{"compound": "zinc-blende GaAs", "system": "O_As, off-centre O configuration, q = -1, n_def = 1 × 10^20 cm^-3, phonon–electron scattering omitted", "method": "PBEsol (partly with r2SCAN force constants) + T-matrix and Boltzmann transport", "remark": "the same calculation in r2SCAN missed its lab check on dopants that give free carriers; from a small supercell, whose images affect the defect strongly; rough, as an atom is too loosely held to be harmonic", "average inverse relaxation time for phonon-defect scattering at 0.5 THz (mass term only) [ns⁻¹]": 0.0093, "average inverse relaxation time for phonon-defect scattering at 1 THz (mass term only) [ns⁻¹]": 0.16, "average inverse relaxation time for phonon-defect scattering at 1.5 THz (mass term only) [ns⁻¹]": 1.1, "average inverse relaxation time for phonon-defect scattering at 2 THz (mass term only) [ns⁻¹]": 5.6, "average inverse relaxation time for phonon-defect scattering at 3 THz (mass term only) [ns⁻¹]": 23, "average inverse relaxation time for phonon-defect scattering at 4 THz (mass term only) [ns⁻¹]": 6.6}
{"compound": "non-crystalline SiO2 with 4.1 surface OH groups per square nanometer", "system": "reaction O-H* + Mo(NtBu)2(NMe2)2 → O-Mo(NtBu)2(NMe2)* + HNMe2 (Mo(NtBu)2(NMe2)2 = bis(tert-butylimido)bis(dimethylamido)molybdenum) at a full inhibitor layer of bis(dimethylamino)dimethylsilane (bound by SiMe2(NMe2)2 + H* → SiC4H12N* + C2H7N; 2.1 per nm²), less one molecule per cell,, 1.45 nm² periodic slab model", "method": "HSE06-D3(BJ)//r2SCAN+rVV10", "remark": "not checked against measurements; from a constrained structure, not a true saddle; one patch of a glass that a learned potential made; the reference layer relaxed to a lower form; the slab has a lower form", "apparent barrier (transition state vs. separated reactants) [eV]": -0.57, "transition-state energy relative to the adsorbed state [eV]": 0.43}
{"compound": "initially bare AlN(10-10), after adsorbing 2.2 Cl per nm²", "system": "0.93 nm² cell", "method": "r2SCAN+rVV10", "modification-induced vacuum level shift, measured against the potential deep inside the slab [eV]": 0.58}
{"compound": "an adlayer of atomic O on Si-terminated NiSi2(111)", "system": "1.15 nm² cell", "method": "RPBE//rev-vdW-DF2", "remark": "not checked against measurements; the surface itself rearranges; lies above a mixture of thinner and denser layers in rev-vdW-DF2", "mean energy of formation per adsorbate from O2(g) at 5.2 per nm² [eV]": -2.27, "mean energy of formation per adsorbate from O2(g) at 7.8 per nm² [eV]": -2.44}